Task: estimate the GFN1-xTB (tight binding) result for NbO8Ti3 (#12) (+2.4% biaxial strain parallel to (100), zero out-of-plane strain) (remark: doubtful: the average over energy may be far from the value at the Fermi level itself, and can even change the other way).
Answer: density of states within about 0.4 eV of the Fermi level 0.413 states/eV per atom

Task: estimate the DFT-PBE result for Al2BiLaO6 (#121) (under uniaxial strain of -0.5% in the [001] direction).
Answer: calculated smallest direct gap 2.439 eV